Computed values

YCu<sub>3</sub>(OH)<sub>6</sub>Cl<sub>3</sub> (#164) by constrained RPA (on r2SCAN's bands without spin) -> ion-to-ion electron-transfer cost over the orbitals' spread due to hopping 3.17, U/W (cRPA, frontier d bands) 3.71, cRPA Hubbard U for the frontier d bands 3.5 eV
Zr<sub>2</sub>SBr<sub>2</sub> (#160) by r2SCAN+rVV10 -> mass per unit volume 5.67 g/cm^3, decomposition energy (negative if stable) -11 meV atom⁻¹, energy of cohesion 5.28 eV/atom, N(E<sub>F</sub>) 0.04 per eV per atom
Sr<sub>8</sub>YNi intermetallic (#63) by r2SCAN -> largest local moment 0.06 Bohr magnetons, magnetisation μ<sub>0M</sub> 0.01 T, magnitude of the spin polarisation of the Fermi-level density of states 22 %
rubidium sodium fluoride (RbNaF<sub>2</sub>) (#123) by r2SCAN -> net magnetization 0.0 μ_B/atom
magnesium beryllium zirconium nitride (Mg<sub>3</sub>Be<sub>2</sub>Zr<sub>2</sub>N<sub>6</sub>) (#166) by PBEsol -> mass per unit volume 4.58 g/cm^3
thallium aluminum fluoride (Tl<sub>3</sub>AlF<sub>6</sub>) (#166) by PBE -> mass per unit volume 6.68 g/cm^3, decomposition energy (negative if stable) 18 meV atom⁻¹, energy of cohesion 4.13 eV/atom
mercury arsenide (HgAs<sub>2</sub>) (#12) by r2SCAN+rVV10 -> E<sub>f</sub> 0.0 eV/atom
cesium copper chloride (CsCuCl<sub>2</sub>) (#187) by PBE -> V/N 47 Å3/atom
IrBS3 (P-31m) by r2SCAN -> V/N 17 Å3/atom
KAlSCl<sub>2</sub> (#46) by HSE06 -> calculated band gap 4.9 eV
LaRh4Be4 (P42/n) by r2SCAN -> mass per unit volume 7.69 g/cm^3, energy of cohesion 5.08 eV/atom, N(E<sub>F</sub>) 0.50 per eV per atom
cesium potassium bromide (CsK<sub>4</sub>Br<sub>5</sub>) (#87) by r2SCAN+rVV10 -> E<sub>f</sub> -2.0 eV/atom